Calculated properties

With r²SCAN, we obtain for an O atom (bonded to 2 In and 2 Zn; 3.85 Å from the defect) at interstitial H (charge -1; as a hydroxyl; nearest metals Zn at 2.3 Å, Zn at 2.4 Å, In at 2.8 Å, Zn at 3.0 Å and In at 3.0 Å) in a-In-Zn-O (cation ratio In:Zn = 1:2) (remark: not checked against measurements; a learned potential made the glass; it may ionize in a larger cell; metals trap two of the electrons, and in HSE06 such forms are almost never as stable as charge +1; without the cell's charged background, about 0.2 eV higher per unit of positive charge; with the core hole its sign may differ) an initial-state O 1s core-level binding energy shift relative to the O average in the defect-free film of -0.10 eV and an O 1s binding energy shift without final-state effects, relative to the same atom in the absence of the defect of 0.04 eV. With binary-encounter-Bethe (BEB) theory on G0W0 levels//ωB97X-D3(BJ), we obtain for gaseous GeH3(OSiMe3) (name: (trimethylsiloxy)germane) (remark: not checked against measurements) a Maxwell-averaged electron ionisation rate coefficient ⟨σv⟩ at Te = 2 eV of 3.3e-16 m³/s, a Maxwell-averaged electron ionisation rate coefficient ⟨σv⟩ at Te = 3 eV of 3.2e-15 m³/s, a Maxwell-averaged electron ionisation rate coefficient ⟨σv⟩ at Te = 5 eV of 2.3e-14 m³/s and a Maxwell-averaged electron ionisation rate coefficient ⟨σv⟩ at Te = 10 eV of 1.3e-13 m³/s. Calculations on an O atom (bonded to 3 In and 1 Ga; 3.30 Å from the defect) at an O vacancy (charge 0; the missing O was bonded to 1 In and 2 Ga; nearest metals Ga at 1.5 Å, In at 1.6 Å, Ga at 2.6 Å, Ga at 3.3 Å and In at 3.4 Å) in amorphous In-Ga oxide (In:Ga = 1:1) with r²SCAN (remark: such values missed their lab check; a learned potential made the glass) yield a NQCC C_Q for ¹⁷O of -3.43 MHz and an asymmetry parameter η of the electric field gradient tensor of 0.77. With r²SCAN, we obtain for the 12 O atoms (those within 4 Å of the defect) at an O vacancy holding one H (charge -1; as H on metal; the missing O was bonded to 4 In; nearest metals In at 1.7 Å, In at 2.4 Å, In at 2.5 Å, In at 2.5 Å and Zn at 2.8 Å) in a-In-Zn-O (cation ratio In:Zn = 2:1) (remark: not checked against measurements; a learned potential made the glass; it may ionize in a larger cell; metals trap two of the electrons, and in HSE06 such forms are almost never as stable as charge +1; includes a lasting rearrangement of the glass; without the cell's charged background, about 0.2 eV higher per unit of positive charge) a mean initial-state O 1s core-level shift (CLS) in binding energy vs. the same atoms without the defect of 0.13 eV. Calculations on P replacing Ag at the coherent twin interface with (111) twin plane in cubic Ag (Fm-3m) with r²SCAN (VASP) (remark: this method missed its lab check) yield a change in fault energy per 1% of sites, estimated for a dilute random solid solution of -1.4 mJ/m². Calculations on nitrogen in an interstitial position in alpha-Bi2Se3 with HSE (remark: a lower state may be missing; spin-orbit coupling matters here, and is left out; a charge may not be stable; this method missed its lab check) yield a charge-state transition level (+3/+2) referenced to the VBM of 0.11 eV and a charge-state transition level (+3/+2) under the CBM of 0.72 eV. Calculations on polar o-ZrO2 co-doped on the cation sublattice with Ca (6.25%) and Ta (12.5%) (unstressed, one Zr26Ta4Ca2O64 SQS, uniform polarization inversion, SA-type oxygen displacement across the cation planes, Pbcm structure on the path) with GGA-PBEsol (remark: not checked against measurements) yield a barrier height for polarization switching of 130.8 meV per formula unit, an energy of the polarization-reversed state with respect to the starting state, for a fixed dopant arrangement of 3.1 meV per formula unit and a c-axis spontaneous polarization, half the polarization change on switching of 68.7 μC/cm2. Calculations on a free-standing 2.31 nm thick (111) film of TiAl (P4/mmm) (indices of the four-atom cell, 10 atomic layers) with PBEsol on rescaled r²SCAN geometries (remark: this method missed its lab check on elements' work functions) yield a work function of 4.38 eV. With HSE06 ΔSCF on r²SCAN+rVV10 geometries, we obtain for a C atom (in C5H5; bonded to H and 2 C, and to Si of the surface) of the adsorbed product of the step Si-H* + CoCp2 → Si-C5H5* + CoH(C5H5) on Si(100)-(2×1), with one H on each dimer atom (coverage 0.85 per nm²) (remark: not checked against measurements; the product may have lower forms) a C 1s binding energy shift relative to C bonded to 4 H in gas-phase CH4 of -1.76 eV. With r²SCAN ΔSCF on r²SCAN+rVV10 geometries, we obtain for a surface O atom (bonded to H and Zn, and to In of the adsorbate; donating an H bond to O; 0.6 Å above the adsorbate-free surface's top heavy atom) beside the adsorbed product of the step O-H* + In(NMe2)3 → O-In(NMe2)2* + HNMe2 on hydroxyl-terminated wurtzite ZnO(0001) with bridging OH at a surface density of 5.6 nm⁻² (θ = 0.92 nm⁻²) (remark: its lab check passed, but had no case like this; the slab has an unscreened polarization field; the slab's own field lowers the top's lines by roughly 0.2 eV against the substrate's; the product may have lower forms) an O 1s core ionization energy (relative to the vacuum level of the surface with no adsorbate, calibrated using one experimental peak) of 534.11 eV, an O 1s relative binding energy (substrate line set to zero) of 0.83 eV and an initial-state O 1s chemical shift referenced to the substrate signal of -0.10 eV. Calculations on the reaction Rh(acac)(cod)* → Rh(cyclo[CCH2CH2CHCHCH2CH2CH])(acac)* + H* on Rh(211) precovered with 5.6 Al per nm² (1.78 nm² cell, acac: acetylacetonate, cod: 1,5-cyclooctadiene) with optB88-vdW//rev-vdW-DF2 (remark: the same calculation in rev-vdW-DF2 missed its lab check on clean surfaces' barriers; the clean surface was searched harder than the layer) yield a TS energy shift, covered minus clean surface, gas-referenced of 0.56 eV. Calculations on a rhodium substitutional on hafnium in HfZrO4 (Pc) (spin state with total moment 1 μB for defect charge -2 and 0 μB for defect charge -3, metastable form of the defect at charge -3) with r²SCAN (remark: a lower electronic state was found; the host also self-traps holes; such energies were too low in their lab check) yield an Eem for hole capture at q = -3 (vertical, if radiative) of 2.49 eV. With r²SCAN-D4//ωB97X-D3(BJ), we obtain for the exchange reaction WOF4(g) + Al(CH3)2Cl(g) → WOClF3(g) + Al(CH3)2F(g) (remark: not checked against measurements) a ΔHr(T = 298 K) of 3.6 kJ/mol. Calculations on the complex formed by a chlorine substitutional on carbon and a nitrogen substitutional on carbon in 4H-SiC (4H polytype, charge -1, spin 1/2, on the hexagonal site of C and the hexagonal site of C, about C1 symmetry, nucleus: Si with 4 C at 1.88 to 1.90 Å, 2.68 Å from the atom with the most spin) with HSE yield a net unpaired spin inside the atomic Voronoi polyhedron of 0.062 electrons, a spin-up minus spin-down s occupation in the atom's PAW sphere of 0.002 electrons, a l = 1 component of the spin population in the atom's PAW sphere of 0.003 electrons and an integrated d spin density inside the atomic PAW sphere of 0.015 electrons. Calculations on tantalum diffusion by exchange with a vacancy in cubic ScAl (Pm-3m) (replacing scandium, with a scandium-site vacancy as its partner) with r²SCAN yield a Bader charge on Ta at the saddle point of -1.34 e, a magnetic moment of Ta at the transition state of 0.42 μB, a saddle-point relaxation volume of -12.8 Å3, a minimum Ta-Al distance at the transition state of 2.69 Å and a minimum Ta-Sc distance at the transition state of 2.92 Å. With r²SCAN, we obtain for an O atom (bonded to 1 In and 2 Ga at 1.81 to 2.30 Å) in amorphous 1:2:1 indium-gallium-zinc oxide (no defects, quench #6) (remark: such values missed their lab check; a learned potential made the glass) a NQCC C_Q for ¹⁷O of 5.19 MHz and an asymmetry parameter η of the electric field gradient tensor of 0.10. With DD-r²SCAN, we obtain for the complex formed by a carbon substitutional on oxygen and a germanium substitutional on aluminum in alpha-Al2O3 (R-3c) (lowest-energy configuration for each charge state) (remark: the supercell may bias an open shell's anisotropy; not checked against measurements) a dΔE_f/dε for (001) in-plane biaxial strain (positive in tension), q = +1, εF = 0 at the VBM of -78 meV/%, a lowest slope of formation energy vs. tensile strain among defect orientations, uniaxial stress along [100], charge +1, Fermi level at the valence band maximum of -41 meV/% and a max ∂E_form/∂ε for [100] uniaxial stress, tension positive, maximum taken over orientations, charge state q = +1, εF = VBM of -13 meV/%. Calculations on amorphous In-Ga-Zn oxide (In:Ga:Zn = 2:3:1) (defect-free, quenched sample 8) with r²SCAN ΔSCF (remark: such values missed their lab check; a learned potential made the glass) yield a mean O 1s − In 3d core-level binding energy difference minus that of crystalline In2O3 of 0.21 eV, a change in the mean core-level separation Eb(O 1s) − Eb(Ga 2p) compared with the β-Ga2O3 crystal of -0.15 eV and a mean O 1s − Zn 2p core-level binding energy difference minus that of crystalline ZnO of -0.16 eV. Calculations on interstitial Zn in C (Fd-3m) with r²SCAN with HSE06 band edges (remark: a lower state may be missing; an unsure finite-size correction; the host's gap may be too narrow) yield a charge-state transition level (+2/0) referenced to the VBM of 1.35 eV and a charge-state transition level (+2/0) under the CBM of 3.95 eV. Calculations on a threefold-coordinated Ge atom with one dangling bond and three Ge neighbours, near the interface between SiO2 and Ge(001) (1.1 Å into the Ge from interface 2, total charge 0, reaction: Ge• + H2O → Ge-OH + H) with HSE (remark: one path at one site in one model; the released atom ends up bonded, not free; not checked against measurements) yield a reaction energy (negative = exothermic) of 1.20 eV. With HSE, we obtain for a Si vacancy near the interface of nitrided SiO2 on the polar faces of 4H-SiC (5.8 Å into the 4H-SiC from interface 1, the Si face, (0001), of 4H-SiC against nitrided SiO2, at a site bonded to 4 C) (remark: one site in one model) a total spin magnetic moment (q = -3) of 1 μB, a d_min(C–C) across the vacancy, q = -3 of 3.17 Å and a highest Hirshfeld atomic spin density, on C, q = -3 of 0.53 μB. With r²SCAN + transition-state theory with a kT/h prefactor, we obtain for an ordinary near-interface O atom in the HfO2/Si(001) system (1.2 Å into the amorphous HfO2 from interface 2, the lower (001) face of Si against HfO2, total charge +1, reaction: H in a bond of the channel → H on the interface's O) (remark: one path at one site in one model; the reactants have a lower arrangement; not checked against measurements) a log10 kf (kf in s⁻¹, ZPE-corrected) at 125 °C of 0.2 and a log10 kf (kf in s⁻¹, ZPE-corrected) at 400 °C of 5.6. With r²SCAN+rVV10, we obtain for Zn_3/β-Si3N4(10-10) with surface NH2 and NH densities of 4.5 and 4.5 nm⁻², respectively (no reaction with the surface) (remark: this method missed its lab check; may include a change of the surface itself) a heaped or upright minus flat-lying energy difference of 0.28 eV. With HISS, we obtain for a titanium substitutional on hafnium in tetragonal HfSiO4 (I41/amd) (spin magnetic moments of 1 and 2 μB in charge states -1 and -2, respectively) (remark: the carrier changes its orbital on the way; such barriers missed their lab check, and real ones can be far lower) a Marcus barrier for conduction-band electron capture by the -1 charge state of 0.00 eV.